SiO2(101) (α-cristobalite, 4.9 single silanols/nm²), band of the Si-O stretch of OH bonded to Hf and Si (mixed with the motion of the slab's own bonds; one mode per cell) at the reacting site after the step O-HfCl3* + H2S → O-HfCl2(SH)* + HCl (earlier: HfCl4 binds at O-H and loses Cl as HCl), simulation cell of 1.6 nm²; PBEsol (remark: not checked against measurements; the product may have lower forms; rough, from few k-points); infrared intensity per cell, sum of the two in-plane polarizations 240 km/mol
Si (001) (2×1 phase, H-capped elsewhere), band of the rock of SiH3 bonded to Si (2 modes per cell) at the reacting site after the step Si2H6(g) → Si2H5* + H* (at the two atoms of one dimer (bare Si and bare Ge)), simulation cell of 2.4 nm²; PBEsol (remark: not checked against measurements; the product may have lower forms; rough, from few k-points); infrared intensity per cell, sum of the two in-plane polarizations 36 km/mol